{"compound": "LiGaS2", "space_group": "P-4m2", "system": "on the lattice of LiInS2", "method": "DFT (PBEsol)", "wavenumber of the lowest-lying optical phonon at the Brillouin zone centre (negative if imaginary) [cm^-1]": 125.2}
{"compound": "Ti2MoPt", "space_group": "Fm-3m", "system": "on the lattice of Hf2MoPt", "method": "HSE06 hybrid DFT", "wavenumber of the lowest-lying optical phonon at the Brillouin zone centre (negative if imaginary) [cm^-1]": 109.7}
{"compound": "Al6P2AsSb3", "space_group": "P3m1", "method": "PET-OMat-S (machine-learned potential)", "wavenumber of the lowest-lying optical phonon at the Brillouin zone centre (negative if imaginary) [cm^-1]": 35.35}
{"compound": "monoclinic Sb3AlNAs3", "space_group": "Cm, No. 8", "method": "r2SCAN meta-GGA", "remark": "doubtful: it relaxed to a cell whose proportions differ from the given one's by over 8%", "wavenumber of the lowest-lying optical phonon at the Brillouin zone centre (negative if imaginary) [cm^-1]": 28.87}
{"compound": "tetragonal Zn4SSeTe2", "space_group": "I-42m, No. 121", "method": "r2SCAN meta-GGA", "wavenumber of the lowest-lying optical phonon at the Brillouin zone centre (negative if imaginary) [cm^-1]": 66.48, "directionally averaged lattice thermal conductivity κL at 300 K [W/m·K]": 10.85, "300 K lattice thermal conductivity (LTC) transverse to the c axis [W/m·K]": 11.18, "isotopically pure lattice thermal conductivity κ_pure at 300 K, averaged over x, y and z [W/m·K]": 11.29}
{"compound": "Ta3Mo5", "space_group": "Cmmm", "method": "DFT (PBEsol)", "wavenumber of the lowest-lying optical phonon at the Brillouin zone centre (negative if imaginary) [cm^-1]": 143.5, "electron-phonon coupling constant λ": 0.236, "300 K electron mean free path [nm]": 18.41}
{"compound": "SrTa2S5O", "space_group": "Cm", "system": "+1% uniaxial strain along [001]", "method": "r2SCAN meta-GGA", "wavenumber of the lowest-lying optical phonon at the Brillouin zone centre (negative if imaginary) [cm^-1]": -46.41, "one-third of the trace of the high-frequency dielectric tensor": 7.129, "orientationally averaged refractive index in the long-wavelength limit": 2.670}
{"compound": "TiTaMnNi", "space_group": "F-43m", "system": "+1% biaxial strain in the (001) plane", "method": "DFT (PBEsol)", "wavenumber of the lowest-lying optical phonon at the Brillouin zone centre (negative if imaginary) [cm^-1]": 169.1}
{"compound": "trigonal Al3Co2", "space_group": "P-3m1, No. 164", "method": "AM05", "wavenumber of the lowest-lying optical phonon at the Brillouin zone centre (negative if imaginary) [cm^-1]": 203.3}
{"compound": "In2Ga4P3Sb3", "space_group": "P3m1", "method": "r2SCAN meta-GGA", "wavenumber of the lowest-lying optical phonon at the Brillouin zone centre (negative if imaginary) [cm^-1]": 29.27, "directionally averaged lattice thermal conductivity κL at 300 K [W/m·K]": 9.884, "300 K lattice thermal conductivity (LTC) transverse to the c axis [W/m·K]": 11.77, "isotopically pure lattice thermal conductivity κ_pure at 300 K, averaged over x, y and z [W/m·K]": 10.01}
{"compound": "rhombohedral In3AlSb2As2", "space_group": "R3m, No. 160", "system": "+2.4% biaxial (0001) strain at constant perpendicular cell length", "method": "MACE-MPA-0 (machine-learned potential)", "wavenumber of the lowest-lying optical phonon at the Brillouin zone centre (negative if imaginary) [cm^-1]": 31.57}
{"compound": "orthorhombic Sr3SnO4", "space_group": "Amm2, No. 38", "method": "vdW-DF2", "wavenumber of the lowest-lying optical phonon at the Brillouin zone centre (negative if imaginary) [cm^-1]": -200.1}